Simulation summary

[DFT (r2SCAN)] PbMg2O4 [Fd-3m]: self-trapping energy of the hole polaron = 0.28 eV, single-particle level of the hole polaron measured from the VBM = 1.03 eV